DFT results

Compound  Case  Functional  Remark  NQCC C_Q for ¹⁷O [MHz]
a-InGaZnO₄  O atom (bonded to 2 In and 1 Ga at 1.87 to 2.14 Å), quenched, defect-free, sample ID 1  LAK on r²SCAN geometries  such values missed their lab check; a learned potential made the glass  5.57